First-principles data

r²SCAN+U predicts that rhombohedral Co2Fe3NbP6O24 (R3, rhombohedral) has a hole mass (in the ab plane) of 10 m_e and a hole mass (along c) of 9.8 m_e.
HSE06 gives tetragonal CuCmOS (P4/nmm, tetragonal) a theoretical least direct gap of 2.57 eV and a theoretical band gap with spin-orbit coupling of 2.54 eV.
r2SCAN predicts that tetragonal Al2Ir2FeTi2Mg (P-4m2, tetragonal) has a mean Bader basin volume (Mg) of 5.2 Å³, a mean Bader basin volume (Ti) of 9.8 Å³, a mean Bader basin volume (Fe) of 14.2 Å³, a mean Bader basin volume (Ir) of 30.6 Å³ and a mean Bader basin volume (Al) of 7.4 Å³.
r²SCAN+rVV10 gives C16H24CoN2O14S2 (P-1) a quadrupole coupling size (Co) of 103 MHz, a highest NQR line (Co) of 20.6 MHz, a field gradient Vzz (S) of -21.5 ×10²¹ V/m², a field gradient's asymmetry (S) of 0.84, a quadrupole coupling size (S) of 36.0 MHz and a highest NQR line (S) of 20.0 MHz.
r2SCAN predicts that orthorhombic CaAgLiCl4 (Imma, orthorhombic) has an electron density of states mass of 0.47 m_e, an effective density of conduction states at 300 K of 8.1e+18 per cm³, a distance to the next conduction band of 1.12 eV, a hole mass of 3.2 m_e, a hole density of states mass of 3.7 m_e and an effective density of valence states at 300 K of 1.8e+20 per cm³.
r2SCAN predicts that rhombohedral Pd7Ni2Ca3 (R-3m, rhombohedral) has an electrons per atom (filled shells, Ni 3d) of 8.8, a band centre from the Fermi level (filled shells, Ni 3d) of -1.61 eV, an electrons per atom (filled shells, Pd 4d) of 9.5 and a band centre from the Fermi level (filled shells, Pd 4d) of -2.91 eV.
r2SCAN gives monoclinic FeY3Ge3 (C2/m, monoclinic) a field gradient Vzz (Fe) of -2.92 ×10²¹ V/m² and a field gradient's asymmetry (Fe) of 0.57.
r2SCAN predicts that monoclinic Cu5Ba2F14 (C2/c, monoclinic) has a bulk modulus of 62 GPa.
r2SCAN predicts that tetragonal AgCa4Sr3 (P4/mmm, tetragonal) has a log moment slope with log volume of 1.97 and a hydrostatic bulk modulus of 17.2 GPa.
r2SCAN gives ZrRh2In2 (P-3m1) a nearest neighbours (Rh–In) of 2.73 Å and a nearest neighbours (Zr–Rh) of 2.73 Å.
r2SCAN gives cubic IrRhHfSc (F-43m, cubic) a volume of 17.0 Å³ per atom.
r²SCAN+rVV10 shifted to the HSE06 gap predicts that monoclinic URh2Rb2Se6 (C2/m, monoclinic) has a refractive index at long wavelengths of 2.74, an electronic permittivity of 7.48, a refractive index at 589 nm of 3.21, a birefringence at long wavelengths of 0.418, a birefringence at 589 nm of 0.887 and an onset of direct absorption at 1 per μm of 1.85 eV.